PBEsol+DMFT run on NiRbC2N2Cl (I4/mmm) finished: largest lasting moment of a d shell in the paramagnet = 1.781 μB, largest instantaneous moment of a d shell = 1.857 μB
PBEsol+DMFT run on Co2RhHf3 (P4/mmm) finished: largest lasting moment of a d shell in the paramagnet = 0.435 μB, largest instantaneous moment of a d shell = 1.465 μB